Relaxed structures from a DFT study of HCl adsorbed on Si-terminated NiSi2(111) precovered with 7.8 H per nm²

They can include metastable forms and reference structures, such as a clean host or a free molecule. Learned potentials proposed many of the starting structures, and made any amorphous part.

A slab (ClH10Ni36Si72), relaxed in rev-vdW-DF2 with the first 54 atoms held:
119
Lattice="11.5344 0 0 -5.7672 9.9891 0 0 0 30" pbc="T T F"
Si 0 2.22 6
Si 3.845 2.22 6
Si 7.69 2.22 6
Si -1.922 5.55 6
Si 1.922 5.55 6
Si 5.767 5.55 6
Si -3.845 8.879 6
Si 0 8.879 6
Si 3.845 8.879 6
Ni 1.922 1.11 6.785
Ni 5.767 1.11 6.785
Ni 9.612 1.11 6.785
Ni 0 4.44 6.785
Ni 3.845 4.44 6.785
Ni 7.69 4.44 6.785
Ni -1.922 7.769 6.785
Ni 1.922 7.769 6.785
Ni 5.767 7.769 6.785
Si 0 0 7.57
Si 3.845 0 7.57
Si 7.69 0 7.57
Si -1.922 3.33 7.57
Si 1.922 3.33 7.57
Si 5.767 3.33 7.57
Si -3.845 6.659 7.57
Si 0 6.659 7.57
Si 3.845 6.659 7.57
Si 1.922 1.11 9.139
Si 5.767 1.11 9.139
Si 9.612 1.11 9.139
Si 0 4.44 9.139
Si 3.845 4.44 9.139
Si 7.69 4.44 9.139
Si -1.922 7.769 9.139
Si 1.922 7.769 9.139
Si 5.767 7.769 9.139
Ni 0 0 9.924
Ni 3.845 0 9.924
Ni 7.69 0 9.924
Ni -1.922 3.33 9.924
Ni 1.922 3.33 9.924
Ni 5.767 3.33 9.924
Ni -3.845 6.659 9.924
Ni 0 6.659 9.924
Ni 3.845 6.659 9.924
Si 0 2.22 10.709
Si 3.845 2.22 10.709
Si 7.69 2.22 10.709
Si -1.922 5.55 10.709
Si 1.922 5.55 10.709
Si 5.767 5.55 10.709
Si -3.845 8.879 10.709
Si 0 8.879 10.709
Si 3.845 8.879 10.709
Si -1.896 3.315 12.292
Si 1.95 3.315 12.294
Si 5.792 3.315 12.294
Si -3.821 6.643 12.293
Si 0.028 6.643 12.293
Si 3.871 6.643 12.294
Si -5.74 9.973 12.292
Si -1.896 9.976 12.293
Si 1.948 9.974 12.292
Ni 0.028 2.204 13.036
Ni 3.873 2.208 13.04
Ni 7.717 2.204 13.036
Ni -1.894 5.534 13.036
Ni 1.954 5.531 13.041
Ni 5.792 5.531 13.04
Ni -3.816 8.863 13.035
Ni 0.027 8.863 13.036
Ni 3.873 8.863 13.036
Si 1.952 1.093 13.784
Si 5.796 1.094 13.784
Si 9.641 1.093 13.786
Si 0.03 4.422 13.784
Si 3.875 4.422 13.819
Si 7.718 4.423 13.784
Si -1.893 7.753 13.788
Si 1.952 7.752 13.784
Si 5.796 7.752 13.784
Si 0.05 2.19 15.501
Si 3.896 2.194 15.508
Si 7.741 2.191 15.501
Si -1.872 5.522 15.503
Si 1.976 5.519 15.51
Si 5.815 5.519 15.509
Si -3.793 8.85 15.502
Si 0.05 8.85 15.503
Si 3.896 8.851 15.501
Ni 1.973 1.081 16.023
Ni 5.817 1.081 16.023
Ni 9.662 1.081 16.027
Ni 0.05 4.412 16.023
Ni 7.74 4.412 16.023
Ni -1.872 7.741 16.029
Ni 1.972 7.741 16.023
Ni 5.819 7.741 16.023
Ni 3.895 4.411 16.074
Si -1.871 3.301 16.892
Si 1.961 3.293 16.898
Si 5.832 3.293 16.898
Si -3.794 6.63 16.89
Si 0.051 6.63 16.889
Si 3.896 6.645 16.897
Si -5.716 9.96 16.891
Si -1.871 9.96 16.889
Si 1.973 9.96 16.891
H -1.882 3.315 18.394
H 1.881 3.26 18.397
H 5.893 3.258 18.398
H -3.814 6.63 18.392
H 0.051 6.631 18.391
H 3.886 6.732 18.396
H -5.722 9.963 18.394
H -1.881 9.978 18.392
H 1.955 9.962 18.393
H 3.885 4.417 19.139
Cl 3.886 4.422 20.439

A slab (ClH10Ni36Si72), relaxed in rev-vdW-DF2 with the first 54 atoms held:
119
Lattice="11.5344 0 0 -5.7672 9.9891 0 0 0 30" pbc="T T F"
Si 0 2.22 6
Si 3.845 2.22 6
Si 7.69 2.22 6
Si -1.922 5.55 6
Si 1.922 5.55 6
Si 5.767 5.55 6
Si -3.845 8.879 6
Si 0 8.879 6
Si 3.845 8.879 6
Ni 1.922 1.11 6.785
Ni 5.767 1.11 6.785
Ni 9.612 1.11 6.785
Ni 0 4.44 6.785
Ni 3.845 4.44 6.785
Ni 7.69 4.44 6.785
Ni -1.922 7.769 6.785
Ni 1.922 7.769 6.785
Ni 5.767 7.769 6.785
Si 0 0 7.57
Si 3.845 0 7.57
Si 7.69 0 7.57
Si -1.922 3.33 7.57
Si 1.922 3.33 7.57
Si 5.767 3.33 7.57
Si -3.845 6.659 7.57
Si 0 6.659 7.57
Si 3.845 6.659 7.57
Si 1.922 1.11 9.139
Si 5.767 1.11 9.139
Si 9.612 1.11 9.139
Si 0 4.44 9.139
Si 3.845 4.44 9.139
Si 7.69 4.44 9.139
Si -1.922 7.769 9.139
Si 1.922 7.769 9.139
Si 5.767 7.769 9.139
Ni 0 0 9.924
Ni 3.845 0 9.924
Ni 7.69 0 9.924
Ni -1.922 3.33 9.924
Ni 1.922 3.33 9.924
Ni 5.767 3.33 9.924
Ni -3.845 6.659 9.924
Ni 0 6.659 9.924
Ni 3.845 6.659 9.924
Si 0 2.22 10.709
Si 3.845 2.22 10.709
Si 7.69 2.22 10.709
Si -1.922 5.55 10.709
Si 1.922 5.55 10.709
Si 5.767 5.55 10.709
Si -3.845 8.879 10.709
Si 0 8.879 10.709
Si 3.845 8.879 10.709
Si -1.896 3.315 12.293
Si 1.948 3.315 12.293
Si 5.792 3.315 12.292
Si -3.819 6.645 12.293
Si 0.025 6.644 12.293
Si 3.87 6.644 12.293
Si -5.741 9.974 12.293
Si -1.897 9.974 12.293
Si 1.948 9.974 12.292
Ni 0.028 2.204 13.039
Ni 3.872 2.204 13.036
Ni 7.717 2.204 13.035
Ni -1.895 5.534 13.039
Ni 1.95 5.534 13.037
Ni 5.794 5.534 13.037
Ni -3.818 8.863 13.036
Ni 0.027 8.863 13.036
Ni 3.872 8.863 13.038
Si 1.952 1.093 13.793
Si 5.796 1.093 13.786
Si 9.641 1.093 13.786
Si 0.03 4.423 13.791
Si 3.873 4.423 13.789
Si 7.719 4.422 13.786
Si -1.893 7.753 13.793
Si 1.951 7.752 13.789
Si 5.796 7.752 13.789
Si 0.045 2.194 15.506
Si 3.888 2.197 15.5
Si 7.733 2.194 15.501
Si -1.879 5.526 15.506
Si 1.966 5.524 15.506
Si 5.811 5.524 15.504
Si -3.804 8.852 15.504
Si 0.046 8.852 15.5
Si 3.889 8.854 15.504
Ni 1.969 1.083 16.035
Ni 5.811 1.085 16.026
Ni 9.654 1.086 16.026
Ni 0.044 4.415 16.032
Ni 3.888 4.415 16.03
Ni 7.733 4.413 16.025
Ni -1.88 7.748 16.035
Ni 1.966 7.744 16.03
Ni 5.81 7.744 16.03
Si -1.879 3.304 16.892
Si 1.967 3.303 16.898
Si 5.812 3.304 16.892
Si -3.801 6.63 16.893
Si 0.044 6.634 16.898
Si 3.889 6.634 16.896
Si -5.726 9.965 16.894
Si -1.873 9.966 16.883
Si 1.967 9.964 16.892
H 3.921 0.008 18.396
H -1.897 3.309 18.395
H 1.956 3.314 18.402
H 5.8 3.311 18.396
H -3.821 6.621 18.394
H 0.034 6.644 18.402
H 3.877 6.643 18.4
H -5.757 9.976 18.395
H 1.954 9.973 18.395
H -2.951 9.344 19.656
Cl -3.753 8.873 20.567

A slab (ClH10Ni36Si72), relaxed in rev-vdW-DF2 with the first 54 atoms held:
119
Lattice="11.5344 0 0 -5.7672 9.9891 0 0 0 30" pbc="T T F"
Si 0 2.22 6
Si 3.845 2.22 6
Si 7.69 2.22 6
Si -1.922 5.55 6
Si 1.922 5.55 6
Si 5.767 5.55 6
Si -3.845 8.879 6
Si 0 8.879 6
Si 3.845 8.879 6
Ni 1.922 1.11 6.785
Ni 5.767 1.11 6.785
Ni 9.612 1.11 6.785
Ni 0 4.44 6.785
Ni 3.845 4.44 6.785
Ni 7.69 4.44 6.785
Ni -1.922 7.769 6.785
Ni 1.922 7.769 6.785
Ni 5.767 7.769 6.785
Si 0 0 7.57
Si 3.845 0 7.57
Si 7.69 0 7.57
Si -1.922 3.33 7.57
Si 1.922 3.33 7.57
Si 5.767 3.33 7.57
Si -3.845 6.659 7.57
Si 0 6.659 7.57
Si 3.845 6.659 7.57
Si 1.922 1.11 9.139
Si 5.767 1.11 9.139
Si 9.612 1.11 9.139
Si 0 4.44 9.139
Si 3.845 4.44 9.139
Si 7.69 4.44 9.139
Si -1.922 7.769 9.139
Si 1.922 7.769 9.139
Si 5.767 7.769 9.139
Ni 0 0 9.924
Ni 3.845 0 9.924
Ni 7.69 0 9.924
Ni -1.922 3.33 9.924
Ni 1.922 3.33 9.924
Ni 5.767 3.33 9.924
Ni -3.845 6.659 9.924
Ni 0 6.659 9.924
Ni 3.845 6.659 9.924
Si 0 2.22 10.709
Si 3.845 2.22 10.709
Si 7.69 2.22 10.709
Si -1.922 5.55 10.709
Si 1.922 5.55 10.709
Si 5.767 5.55 10.709
Si -3.845 8.879 10.709
Si 0 8.879 10.709
Si 3.845 8.879 10.709
Si -1.897 3.315 12.293
Si 1.948 3.315 12.293
Si 5.793 3.315 12.293
Si -3.819 6.643 12.293
Si 0.026 6.644 12.293
Si 3.871 6.644 12.293
Si -5.742 9.974 12.292
Si -1.896 9.974 12.292
Si 1.948 9.974 12.293
Ni 0.027 2.204 13.036
Ni 3.873 2.204 13.036
Ni 7.717 2.204 13.037
Ni -1.894 5.533 13.039
Ni 1.95 5.534 13.036
Ni 5.794 5.533 13.039
Ni -3.817 8.864 13.035
Ni 0.028 8.863 13.038
Ni 3.872 8.864 13.037
Si 1.952 1.093 13.786
Si 5.797 1.093 13.789
Si 9.641 1.093 13.789
Si 0.03 4.423 13.793
Si 3.873 4.423 13.793
Si 7.719 4.422 13.791
Si -1.893 7.753 13.786
Si 1.952 7.752 13.789
Si 5.797 7.753 13.786
Si 0.041 2.193 15.5
Si 3.892 2.193 15.5
Si 7.734 2.195 15.506
Si -1.877 5.523 15.506
Si 1.966 5.528 15.504
Si 5.809 5.523 15.506
Si -3.8 8.854 15.501
Si 0.044 8.854 15.504
Si 3.889 8.854 15.504
Ni 1.966 1.084 16.026
Ni 5.811 1.085 16.03
Ni 9.656 1.085 16.03
Ni 0.047 4.413 16.035
Ni 3.885 4.413 16.036
Ni 7.733 4.414 16.032
Ni -1.88 7.744 16.026
Ni 1.966 7.745 16.03
Ni 5.813 7.745 16.025
Si -1.877 3.304 16.898
Si 1.967 3.298 16.883
Si 5.811 3.304 16.898
Si -3.8 6.634 16.892
Si 0.042 6.636 16.894
Si 3.893 6.636 16.893
Si -5.722 9.963 16.892
Si -1.879 9.963 16.892
Si 1.967 9.963 16.896
H -1.891 3.309 18.402
H 1.953 3.258 18.395
H 5.798 3.308 18.402
H -3.814 6.647 18.395
H 0.018 6.656 18.395
H 3.892 6.659 18.394
H -5.734 9.97 18.396
H -1.893 9.97 18.395
H 1.953 9.969 18.399
H 1.972 4.536 19.655
Cl 1.981 5.463 20.567
